DFT results

With HSE06 on r2SCAN geometries, we obtain for an O atom (bonded to 1 Ga and 2 Zn; 3.37 Å from the defect) at an O vacancy with one H 3.9 Å away (charge -1; as H on metal; the missing O was bonded to 3 Ga; the metals nearest to the vacant site are Ga at 1.3 Å, Ga at 1.5 Å, Zn at 1.8 Å, Zn at 3.2 Å and Zn at 3.3 Å) in gallium zinc oxide (amorphous, 1 Ga per 1 Zn) (remark: such values missed their lab check; a learned potential made the glass; metals trap two of the electrons) an oxygen-17 quadrupolar coupling C_Q of 4.98 MHz. With LAK on r2SCAN geometries, we obtain for an O atom (bonded to 1 In, 1 Ga and 1 Zn; 1.80 Å from the defect) at interstitial H (charge +1; as a hydroxyl; nearest metals Zn at 2.5 Å, In at 2.5 Å, Ga at 2.7 Å, In at 2.7 Å and In at 2.9 Å) in a-InGaZnO (In:Ga:Zn = 2:1:1) (remark: such values missed their lab check; a learned potential made the glass; includes a lasting rearrangement of the glass) an oxygen-17 quadrupolar coupling C_Q of 4.37 MHz. Calculations on an O atom (bonded to 2 In and 1 Zn; to 3 In and 1 Zn without the defect; 1.62 Å from the defect) at an O vacancy holding two H (charge +2; as one H on metal and a hydroxyl; the missing O was bonded to 2 In and 2 Zn; nearest metals Zn at 1.9 Å, In at 2.1 Å, Zn at 2.6 Å, In at 3.0 Å and In at 3.6 Å) in indium zinc oxide (amorphous, 1 In per 1 Zn) with HSE06 on r2SCAN geometries (remark: such values missed their lab check; a learned potential made the glass) yield an oxygen-17 quadrupolar coupling C_Q of 3.19 MHz. Calculations on an O atom (bonded to 1 In and 3 Zn; 3.72 Å from the defect) at an O vacancy (charge +2; the missing O was bonded to 1 In and 3 Zn; nearest metals Zn at 2.1 Å, Zn at 2.3 Å, In at 2.6 Å, Zn at 2.9 Å and Zn at 2.9 Å) in amorphous In-Zn oxide (In:Zn = 1:2) with HSE06 on r2SCAN geometries (remark: such values missed their lab check; a learned potential made the glass; the sign means little, as η is near 1) yield an oxygen-17 quadrupolar coupling C_Q of -2.27 MHz. With LAK on r2SCAN geometries, we obtain for an O atom (bonded to 1 In, 1 Ga and 1 Zn; to 1 In, 1 Ga and 2 Zn without the defect; 2.10 Å from the defect) at an O vacancy with one H 3.8 Å away (charge -1; as H on metal; the missing O was bonded to 1 In, 1 Ga and 2 Zn; the metals nearest to the vacant site are Zn at 1.6 Å, In at 1.6 Å, Zn at 2.1 Å, Zn at 2.4 Å and Ga at 2.9 Å) in a-InGaZnO (In:Ga:Zn = 1:1:4) (remark: such values missed their lab check; a learned potential made the glass; it may ionize in a larger cell; metals trap two of the electrons, and in HSE06 such forms are almost never as stable as charge +1) an oxygen-17 quadrupolar coupling C_Q of 3.24 MHz. With HSE06 on r2SCAN geometries, we obtain for an O atom (bonded to 2 In and 1 Ga; 2.21 Å from the defect) at an O vacancy holding two H (charge +2; as one H on metal and a hydroxyl; the missing O was bonded to 2 In and 2 Ga; nearest metals Ga at 1.8 Å, In at 2.4 Å, Ga at 2.4 Å, In at 2.4 Å and Ga at 3.4 Å) in amorphous In-Ga oxide (In:Ga = 3:1) (remark: such values missed their lab check; a learned potential made the glass) an oxygen-17 quadrupolar coupling C_Q of 6.86 MHz. Calculations on an O atom (bonded to 1 Ga and 3 Zn; 3.31 Å from the defect) at an O vacancy with one H 2.4 Å away (charge -1; as H on metal; the missing O was bonded to 4 Zn; the metals nearest to the vacant site are Zn at 1.6 Å, Zn at 1.6 Å, Zn at 1.8 Å, Zn at 2.3 Å and Zn at 3.2 Å) in gallium zinc oxide (amorphous, 1 Ga per 5 Zn) with LAK on r2SCAN geometries (remark: such values missed their lab check; a learned potential made the glass; the structure isn't a minimum in HSE06; it may ionize in a larger cell; metals trap two of the electrons, and in HSE06 such forms are almost never as stable as charge +1) yield an oxygen-17 quadrupolar coupling C_Q of 2.33 MHz. Calculations on an O atom (bonded to 3 In at 2.06 to 2.11 Å) in amorphous In-Ga oxide (In:Ga = 2:1) (defect-free, quenched sample 4) with LAK on r2SCAN geometries (remark: such values missed their lab check; a learned potential made the glass) yield an oxygen-17 quadrupolar coupling C_Q of 1.86 MHz.